| Formula | Space group | System | Method | Remark | Result |
|---|---|---|---|---|---|
| Ti3InN | R-3m | Nb substituting for Ti, 1 in 21 | HSE06 | - | calculated occupied-unoccupied gap 0.000 eV |
| Ga3AlP4 | P3m1 | neutral Va_Ga (site 6 of 6), 48-atom host supercell | r2SCAN | - | calculated occupied-unoccupied gap 0.000 eV |
| Ti2PtNiSi2 | R3m | neutral Va_Si (4-fold site), 24-atom host supercell | GAM | - | calculated occupied-unoccupied gap 0.031 eV |
| LiVF6 | C2/m | O substituting for F (site 2 of 2), 2.78% O | HISS | - | calculated occupied-unoccupied gap 4.233 eV; net spin magnetisation per cell 1 μB; highest spin magnetic moment among all atomic sites 0.881 μB |
| copper metasilicate | Pmma | - | HSE06+D3(BJ) | not the ground state | calculated occupied-unoccupied gap 3.800 eV; highest spin magnetic moment among all atomic sites 0.751 μB |
| Sb4Te3 | R-3m | Mn_Sb (6-fold site), 1/28 substitution | r2SCAN | doubtful: the moment doesn't fit the electron count, so bands are partly filled on this k-mesh | calculated occupied-unoccupied gap 0.000 eV |
| zinc sulfide | Cm | Si_S (site 4 of 5), 1/20 substitution | DD-RSH-CAM | - | calculated occupied-unoccupied gap 0.000 eV |
| perovskite zinc metagermanate | Pnma | Ag_Zn, 1/8 substitution | Hartree-Fock | - | calculated occupied-unoccupied gap 12.70 eV |
| Sn2Ge3Si3 | Amm2 | neutral H interstitial, 32-atom cell | LDA | - | calculated occupied-unoccupied gap 0.000 eV |
| Na2LiTlCl6 | R3 | - | HSE06 | - | calculated occupied-unoccupied gap 3.818 eV |
| RbK2Bi | Fm-3m | Sr_Rb, 1/8 substitution | PBEsol+D3 | - | calculated occupied-unoccupied gap 0.000 eV |
| cubic barium disilicide | - | - | r2SCAN | - | calculated occupied-unoccupied gap 0.179 eV |